Computed values

Q: What does ωB97M-V with measured sublimation enthalpies and rev-vdW-DF2's formation energy of the solid give for the reaction 1/2 [ScCl3]2(g) + 4 SiH4(g) → ScSi(s) + 3 SiH3Cl(g) + 7/2 H2(g) (remark: this method missed its lab check)?
A: The ΔrH(298 K) is 0.92 eV.

Q: What does r²SCAN+rVV10 give for GaN (0001) slab carrying 0.75 F per top Ga plus 3.8 adsorbed HF per nm² (1.05 nm² cell) (remark: a rebuilt layer, which a real surface needn't reach; the polar slab has an unscreened field)?
A: The vacuum-level shift ΔE_vac from the unmodified surface, with the slab-interior potential as reference is -0.76 eV.

Q: What does rev-vdW-DF2 on r²SCAN+rVV10 geometries give for NH3 (one molecule) on free-standing 1H-MoS2 monolayer with a V_MoS6 defect (remark: r2SCAN+rVV10 missed its lab check on the few such cases measured; the empty opening is metastable; one such state, which may not be the lowest)?
A: The energy relative to the free gas when chemisorbed is -1.39 eV.

Q: What does RPBE on r²SCAN geometries give for Sc solute in tantalum disilicide (TaSi2) (space group P6_222) (rich limits set by the pure elements or spontaneous vacancies, ignoring other compounds) (remark: the same calculation in r2SCAN missed its lab check; this route is in doubt)?
A: The equilibrium activation energy for diffusion by the Ta vacancy mechanism, relative to its most stable site (Ta-rich limit) is 8.30 eV and the equilibrium activation energy Q for diffusion via Ta vacancies in the Si-rich limit, measured from its lowest-energy site is 6.96 eV.